First-principles data

compound; space group; method; result
TiWIr6; P-6m2; DFT-r2SCAN; formation energy -0.60 eV/atom
MoRh5Ga4; P4/mmm; DFT-r2SCAN; "electrons per atom (filled shells, Ga 4p) 2.1; band centre from the Fermi level (filled shells, Ga 4p) -4.78 eV"
Nb5V2Mo5; C2/m; DFT-r2SCAN; "nearest neighbours (V–Mo) 2.69 Å; nearest neighbours (Nb–V) 2.72 Å; nearest neighbours (Nb–Mo) 2.74 Å"
Y4Ru3Rh; P4/mmm; DFT-r2SCAN; "colour CIELAB (L*) 72; colour CIELAB (a*) 2; colour CIELAB (b*) 9; colour CIELAB (C*) 9"
Yb3Ge5; P-62m; DFT-r2SCAN; bulk modulus 59 GPa
filled skutterudite TbRu4P12; -; DFT-r2SCAN; "mean Bader basin volume (Tb) 16.1 Å³; mean Bader basin volume (Ru) 15.0 Å³; mean Bader basin volume (P) 15.4 Å³"
Na2CaF4; I41/amd; DFT-r2SCAN; "mean Bader basin volume (Na) 7.8 Å³; mean Bader basin volume (Ca) 11.5 Å³; mean Bader basin volume (F) 15.7 Å³"
Li6CdI8; Fm-3m; r2SCAN+rVV10; distance to the next valence band 0.00 eV
YAcPuO6; P-31c; DFT-r2SCAN; magnetic moment 0.22 μB/atom
SrMnNb2N4; Cmcm; DFT-r2SCAN; "electrons per atom (filled shells, Mn 3d) 5.4; band centre from the Fermi level (filled shells, Mn 3d) -3.13 eV; electrons per atom (filled shells, Nb 4d) 3.3; band centre from the Fermi level (filled shells, Nb 4d) -4.24 eV; electrons per atom (filled shells, N 2p) 4.2; band centre from the Fermi level (filled shells, N 2p) -4.85 eV"
PbYbCuSe3; Cmcm; DFT-HSE06; calculated band gap 0.89 eV
CsAgSeBr6; P312; r2SCAN+rVV10; distance to the next valence band 0.00 eV
AlB2-type UB2; -; DFT-r2SCAN; site moments (U) 1.02 μB
Ca3Ag4Bi4; Immm; r2SCAN+rVV10; states at Fermi level with spin-orbit coupling 0.18 per eV per atom
Cs2Rb3F5; C2/m; DFT-r2SCAN; "mean Bader basin volume (Cs) 36.7 Å³; mean Bader basin volume (Rb) 26.5 Å³; mean Bader basin volume (F) 18.4 Å³"
Ag2CuPt2O6; C2/m; r2SCAN+U; "field gradient Vzz (Ag) -18.1 ×10²¹ V/m²; field gradient's asymmetry (Ag) 0.00; field gradient Vzz (Cu) 23.8 ×10²¹ V/m²; field gradient's asymmetry (Cu) 0.12; quadrupole coupling size (Cu) 126 MHz; highest NQR line (Cu) 63.4 MHz"
Ta14NbIr; Cmmm; DFT-r2SCAN; "mean Bader charge (Ta) 0.13 e; mean Bader charge (Nb) 0.18 e; mean Bader charge (Ir) -2.05 e"
Y2Ag2Zn15; R-3m; DFT-r2SCAN; "mean Bader basin volume (Y) 16.4 Å³; mean Bader basin volume (Ag) 18.6 Å³; mean Bader basin volume (Zn) 15.4 Å³"
ScHfCo2Al4; Amm2; DFT-r2SCAN; "shear modulus 71.5 GPa; Young's modulus 182 GPa; Poisson ratio 0.27; density 6.03 g/cm³; hydrostatic bulk modulus 131 GPa; universal anisotropy index 0.84"
ScMgZr4; P21/m; DFT-r2SCAN; volume 23.3 Å³/atom
Zr2Se2S; C2/m; DFT-r2SCAN; "shear modulus 43.9 GPa; Young's modulus 111 GPa; Poisson ratio 0.26; density 5.56 g/cm³; hydrostatic bulk modulus 77.3 GPa; universal anisotropy index 0.83"
SrAm2Se4; I-42d; r2SCAN+rVV10; "nearest neighbours (Am–Se) 2.93 Å; nearest neighbours (Sr–Se) 3.06 Å"
Fr2Pt3Te4; Fmmm; r2SCAN+rVV10; electron effective mass 0.71 m_e
ZnAl2TeSe3; P1; r2SCAN+rVV10; "elastic constant (C45) -0.8 GPa; elastic constant (C46) 0.2 GPa; elastic constant (C56) 1.1 GPa"